r2SCAN gives the (01-12) surface of CaTiO3 in R-3 an ionization potential of 5.70 eV. r2SCAN gives the (010) surface of Cu2ZnSiSe3S in Cm (remark: on (010), next to Cu) a r2SCAN E_act for H₂_ads dissociation of 0.79 eV, a H₂ dissociation barrier starting from the gas-phase molecule at the r2SCAN level of 0.708 eV and an energy of the H₂ dissociation transition state with the r2SCAN functional of 0.71 eV.